Task: estimate the r2SCAN+rVV10 result for CuAsTe (space group Pnma).
Answer: volume per atom 24.3 Å3/atom

Q: What does G0W0 from r2SCAN, before the exciton give for CsLi2(OH)3 (space group P21/m)?
A: The calculated Eg (G0W0, no excitonic correction) is 7.68 eV.

Task: estimate the r²SCAN result for AlCdAsSe (space group Pmn2_1).
Answer: K0 61 GPa

Task: estimate the r²SCAN result for the (112) face of Ga2Co5Mn (space group P4/mmm).
Answer: surface energy per unit area 2.08 J/m^2

Task: estimate the r²SCAN result for Pu2LaO6 (space group P-3m1) (remark: the magnetic order is undecided).
Answer: magnetic moment per atom 0.78 Bohr magnetons per atom

Q: What does r2SCAN+rVV10 give for Al2SiSe (space group I-42d)?
A: The volume per atom is 23.3 Å3/atom.

Task: estimate the HSE result for BaNa4Sb2 (space group R-3m).
Answer: calculated energy gap 1.42 eV

Task: estimate the r2SCAN+rVV10 result for NaC2H3N4·2H2O (space group P-1).
Answer: magnetic moment per atom 0.00 Bohr magnetons per atom

Task: estimate the r²SCAN result for NiYCa (space group Cmcm).
Answer: calculated energy gap 0.00 eV

In experiments on Sn2Co3S2 (R-3m), the density is 7.23 g/cm³ (rhombohedral, calculated from lattice parameters).
Task: estimate the r²SCAN result for shandite-type Sn2Co3S2.
Answer: theoretical density 7.36 g/cm^3, energy relative to competing phases 20 meV per atom, cohesive energy Ec 4.09 eV/atom and density of states at the Fermi energy 0.25 per eV per atom

Task: estimate the a test of r2SCAN+U's magnetic order (no splitting calculated) result for SnV6O12 (space group R-3) (remark: not an altermagnet).
Answer: average altermagnetic spin splitting (HSE06) 0.000 eV

Task: estimate the r2SCAN+rVV10 result for ordered Mg0.5Hg0.5F2 (space group C2/c).
Answer: theoretical density 6.63 g/cm^3, energy relative to competing phases 49 meV per atom and cohesive energy Ec 3.74 eV/atom

Q: What does r²SCAN give for the (100) face of CoHf2As (space group P2_1/m)?
A: The work function φ is 4.22 eV.

Task: estimate the r²SCAN result for the (310) face of ZnCu2Se2S (space group Cmc2_1).
Answer: work function φ 5.82 eV

Task: estimate the r2SCAN+rVV10 result for SrICl (space group Pnma).
Answer: magnetic moment per atom 0.00 Bohr magnetons per atom

Task: estimate the r²SCAN result for the (043) face of Ta3NaN5 (space group Cmcm).
Answer: work function φ 3.16 eV

Task: estimate the r2SCANh result for Rb3AsS3 (space group P213).
Answer: ΔEf -1.12 eV/atom

Task: estimate the r²SCAN result for the (12-32) face of Co3Mn4 (space group R-3).
Answer: surface energy per unit area 2.43 J/m^2

Task: estimate the r²SCAN result for TaSc3H8 (space group I4/mmm).
Answer: theoretical density 5.27 g/cm^3, energy relative to competing phases -17 meV per atom, cohesive energy Ec 3.86 eV/atom and density of states at the Fermi energy 0.11 per eV per atom

Task: estimate the HSE result for Y2Si2O7 (space group Fd-3m).
Answer: magnetic moment per atom 0.00 Bohr magnetons per atom

Task: estimate the r²SCAN result for the (021) face of BiZr8 (space group Cmcm).
Answer: work function φ 3.44 eV

Q: What does r²SCAN give for the (0001) face of Bi3AgZr5 (space group P6_3/mcm)?
A: The surface energy per unit area is 1.25 J/m^2.

Q: What does r²SCAN give for Zn3K2F8 (space group C2/m)?
A: The ΔEf is -2.73 eV/atom.

Q: What does r2SCAN+rVV10 give for InMg2AgSe4 (space group Pmn2_1)?
A: The volume per atom is 26.8 Å3/atom.